DFT results

We ran r2SCAN on Pt₂ScSi (Cmcm) and found that its root-mean-square Fermi velocity is 5.92 10⁵ m/s.